DFT results

HSE06 hybrid DFT run on CdHg2S2Se (space group Cmc21), As_Se center, 1 in 6 (remark: doubtful: it includes the strain energy of another functional's geometry) finished: substitution energy = 2.23 eV
r2SCAN+SOC run on TaIr (space group Pmma), (001) facet, 4.8 Å film finished: density of states within about 0.4 eV of the Fermi level = 0.683 states/eV per atom
PET-OMat-S (machine-learned potential) run on MgScAu2Si2 (space group P-6m2) finished: lowest optical phonon at the zone centre (negative if imaginary) = 70.94 cm⁻¹
HSE06 hybrid DFT run on Ca3In4Ge2 (space group P31m), neutral Va_In center (12-fold site), 27-atom cell finished: density of states within about 0.4 eV of the Fermi level = 0.266 states/eV per atom
DFT (PBEsol) run on CaBi2ZrO6 (space group R3), neutral Ca_i center, 30-atom cell, from the pure elements finished: defect formation energy = 0.09 eV
DFT (PBEsol) run on YAu2In, (11-20) slab, about 9 Å thick (on the ordered crystal's own axes), with Cu for the outermost Au finished: calculated band gap = 0.00 eV
HSE06 hybrid DFT run on WNiSi (space group Pnma), (001) surface, 3.5 Å film finished: density of states within about 0.2 eV of the Fermi level = 0.589 states/eV per atom
PBEsol+DMFT run on TaCrGaC (space group P-3m1) finished: largest lasting moment of a d shell in the paramagnet = 0.411 μB, largest instantaneous moment of a d shell = 1.987 μB, mass enhancement of the quasiparticles = 1.261
r2SCAN meta-GGA run on VWN2 (space group P3m1), Ti_V center (site 3 of 3), 1 in 12 finished: density of states within about 0.4 eV of the Fermi level = 0.402 states/eV per atom
r2SCAN meta-GGA run on Ga7P6As (space group R3), Cd substituting for Ga (site 3 of 3), 1 in 14 finished: lattice constant a = 10.29 Å, lattice constant c = 9.573 Å, mean distance from the doped site to its 4 nearest neighbours = 2.522 Å, change in volume per atom = 1.469 %
HSEsol run on Ag5Al7 (space group Pm), Au substituting for Ag (site 4 of 5), 1 in 10 finished: density of states within about 0.4 eV of the Fermi level = 0.271 states/eV per atom
MACE-MPA-0 (machine-learned potential) run on B1 CdTe finished: shear modulus (Hill average) = 18.98 GPa, Young's modulus (Hill average) = 49.82 GPa, elastic constant C11 = 75.06 GPa, elastic constant C12 = 28.78 GPa, elastic constant C44 = 16.63 GPa, Poisson's ratio (Hill average) = 0.312 [lab value: CdTe (F-43m): shear modulus = 14 GPa (polycrystal, 298 K); CdTe (zincblende, F-43m): Young's modulus = 37 GPa, Poisson's ratio = 0.41]
r2SCAN meta-GGA run on Cr3Ni12Zn (space group P4/mmm), Pd_Ni center (site 1 of 5), 8.33% Pd finished: lattice constant a = 3.567 Å, lattice constant c = 14.18 Å, mean distance from the doped site to its 12 nearest neighbours = 2.582 Å, change in volume per atom = 3.034 %
HSE06 hybrid DFT run on Pt7Sn3 (space group C2/m) (remark: doubtful: it includes the strain energy of another functional's geometry) finished: energy of formation = -0.51 eV per atom
HSE06 hybrid DFT run on CoBiS2 (space group C2/m) finished: calculated band gap = 0.00 eV
DFT (PBEsol) run on LaIr2Al2 (space group P4/nmm) (remark: without LO-TO splitting) finished: top optical phonon = 380 cm⁻¹
PBEsol+DMFT run on BaAl2Ti2O8 (space group P-3) finished: largest lasting moment of a d shell in the paramagnet = 0.042 μB, largest instantaneous moment of a d shell = 1.208 μB
r2SCAN meta-GGA run on AgCuHgGeSe4 (space group I-4), Ga_Hg center, 1 in 4 finished: lattice constant a = 5.895 Å, lattice constant c = 11.34 Å, mean distance from the doped site to its 4 nearest neighbours = 2.496 Å, change in volume per atom = -0.772 %
DFT (PBEsol) run on HfTa5Mo6 (space group Immm), (001) facet, 13.6 Å film finished: surface energy = 2.95 J/m²
DFT (PBEsol) run on Mg2Ir2Al (space group Immm), (010) facet, 11.1 Å film finished: work function = 3.98 eV
MS-B86bl run on Ca2Bi2O7 (space group Imma), Sb_Bi center (site 1 of 2), 1 in 8 (remark: doubtful: it includes the strain energy of another functional's geometry) finished: substitution energy = -2.44 eV
DFT (PBEsol) run on Sr2Pd3AuGa4 (space group P-4m2), Zn substituting for Ga (site 1 of 3), 1 in 16 finished: density of states within about 0.4 eV of the Fermi level = 0.501 states/eV per atom
PET-OMat-S (machine-learned potential) run on WSi (space group P4/nmm) finished: volume = 14.2 Å³ per atom
DFT (PBEsol) run on Hf2CN (space group P4/nmm), (100) facet, 4.8 Å film finished: work function = 3.56 eV
DFT (PBEsol) run on ordered Mg0.5Cd0.5S0.75Se0.25 (space group Cm) finished: energy of formation = -1.00 eV per atom
r2SCAN meta-GGA run on Pt6ZnSb (space group Fm-3m), neutral Va_Pt center, 32-atom cell, from the pure elements finished: defect formation energy = 0.56 eV
AK13 run on Rb2BaCd2Se4 (space group C2/m) finished: mean electron mass = 0.63 electron masses
r2SCAN meta-GGA run on Cs2PdTe2 (space group Pbam) finished: calculated widest gap near the Fermi level = 1.250 eV, calculated gap between filled and empty levels = 1.250 eV
HSE06+D3 run on ordered In0.5Ga0.5Te (space group P-3m1), two-dimensional crystal, 3 layers finished: calculated smallest direct gap = 1.432 eV
HSE06 hybrid DFT run on Fe2Si (space group P-62m), Co_Fe center (13-fold site), 1 in 18 finished: substitution energy = -0.13 eV
DFT (PBEsol) run on CaSn2 (space group R-3m), In_Sn center (6-fold site), 1 in 16 finished: substitution energy = -0.02 eV
r2SCAN meta-GGA run on Hf4RuZn3 (space group P4/mmm) finished: lattice constant a = 3.253 Å, lattice constant c = 13.19 Å, density = 12.03 g/cm³, mean distance to the nearest neighbour = 2.820 Å, shortest distance between two atoms = 2.804 Å